Simulation summary

When a sheet of Sn2Ta2Se7S is calculated with SevenNet-0 (machine-learned potential), the alloy formation energy referenced to the corresponding TaSnS4 and TaSnSe4 sheets is -8.976 meV atom⁻¹.
When a sheet of SnTaSeS3 is calculated with PET-MAD-S 1.6 (machine-learned potential), the alloy formation energy referenced to the corresponding TaSnS4 and TaSnSe4 sheets is -3.866 meV atom⁻¹.